Simulation summary

We ran PBEsol+SOC on WMoPtSi3 (tungsten molybdenum platinum silicide) [Amm2] (on the lattice of WMoGeSi3) and found that its N(E) within ~0.2 eV of EF is 0.713 states/eV per atom.

We ran rev-vdW-DF2 on germanium selenide [F-43m] and found that its N(E) within ~0.2 eV of EF is 0.200 states/eV per atom, its average band velocity magnitude at EF is 3.632 10⁵ m/s and its ΔE (vs. Pnma phase) is 300.8 meV/atom.

We ran rSCAN on ε-dititanium nitride and found that its N(E) within ~0.2 eV of EF is 0.463 states/eV per atom.

We ran rSCAN on Sr2RuO2S2 [Imm2] (+2% biaxial strain in the (001) plane) (remark: doubtful: the average over energy may be far from the value at the Fermi level itself, and can even change the other way) and found that its N(E) within ~0.2 eV of EF is 0.547 states/eV per atom.

When HfMoSe4 (hafnium molybdenum selenide) [Cmmm] is calculated with PBEsol, the N(E) within ~0.2 eV of EF is 0.757 states/eV per atom.

When ordered Si0.5Ge0.4Sn0.1 [R3m] (at 4 GPa) is calculated with GFN1-xTB (tight binding), the N(E) within ~0.2 eV of EF is 0.088 states/eV per atom.

We ran PBEsol on lanthanum pentanickel [P6/mmm] (on the lattice of LaZn5) and found that its N(E) within ~0.2 eV of EF is 1.256 states/eV per atom, its spin polarisation of the electronic states near the Fermi level is -59.14 % and its largest atomic spin magnetic moment is 0.417 μ_B.

When intermetallic Ca2Pb3Sn3 [P-4m2] is calculated with PBE+D3(BJ) (remark: doubtful), the N(E) within ~0.2 eV of EF is 0.426 states/eV per atom.

We ran PBEsol on intermetallic CoPt2NiAl4 [I4mm] (+2% biaxial strain in the (001) plane) and found that its N(E) within ~0.2 eV of EF is 0.452 states/eV per atom, its spin polarisation of the electronic states near the Fermi level is -3.79 %, its largest atomic spin magnetic moment is 0.709 μ_B, its E(ε) − E(0) is 3.190 meV/atom and its average in-plane stress (σxx + σyy)/2 (tensile > 0) is 1.618 GPa.

When intermetallic ZrNb7 [P2/m] is calculated with PBEsol, the N(E) within ~0.2 eV of EF is 1.559 states/eV per atom.

We ran LDA on intermetallic MgHf [R-3m] and found that its N(E) within ~0.2 eV of EF is 0.563 states/eV per atom and its average band velocity magnitude at EF is 4.150 10⁵ m/s.

We ran LAK on Hf5C2N3 [C2/m] (-4.5% biaxial strain in the (001) plane) and found that its N(E) within ~0.2 eV of EF is 0.216 states/eV per atom.